Computed values

Calculations on ZnBeTe2 in P-4m2 (bands: hse06, direction: fastest, kelvin: 300, field: 100, length: 50) with ensemble Monte Carlo (on r²SCAN's valleys corrected by HSE06) yield a peak drift velocity v_p of electrons of 1.07 10⁷ cm/s, a field strength at which the electron drift velocity rises to 90% of its maximum of 33 kV/cm, an electron velocity roll-off from the peak field E_p to 2E_p of 14 %, a v_drift (electrons, F = 100 kV/cm) of 0.94 10⁷ cm/s, an average electron energy at 100 kV/cm of 0.266 eV and an average electron velocity over the first 50 nm at 100 kV/cm of 1.28 10⁷ cm/s.